Simulation summary

| Formula | Space group | Method | Result |
|---|---|---|---|
| AcCrS3 | Pnma | r2SCAN | ρ 5.89 g/cm3; energy above the lowest-energy combination of other phases -19 meV/atom; energy of cohesion 4.98 eV/atom |
| BaPtSc2O5 | P4/mbm | r2SCAN | heat of formation -2.82 eV/atom |
| Hf3Ir2PdAl3 | P-62m | r²SCAN, harmonic | softest optical mode frequency at the Γ point (r2SCAN, negative for an unstable mode) 102 cm-1; highest zone-centre mode frequency from r²SCAN, neglecting LO–TO splitting 329 cm-1; DFT (r2SCAN) frequency of the lowest-lying period-doubling lattice mode (imaginary taken as negative) -36 cm-1; largest-magnitude imaginary frequency in the r2SCAN phonon spectrum (shown as negative, 0 if none) -36 cm-1; highest phonon frequency calculated with r2SCAN 338 cm-1 |
| perovskite bismuth indate | Pna2_1 | r²SCAN+rVV10 | ρ 8.87 g/cm3; energy above the lowest-energy combination of other phases 20 meV/atom; energy of cohesion 4.36 eV/atom |
| HoIr3B | Pm-3m | PBE | bulk modulus B0 224 GPa |
| BaAu2H8 | I4/mmm | r2SCAN | ρ 5.41 g/cm3; energy of cohesion 2.57 eV/atom |
| HfTa2O7 | C2/c | PBE | cell volume per atom 12.6 Å³/atom |
| Ba2IrO4 | I4/mmm | r2SCAN | ρ 8.19 g/cm3; energy above the lowest-energy combination of other phases 14 meV/atom; energy of cohesion 5.35 eV/atom; DOS at the Fermi level 0.38 per eV per atom |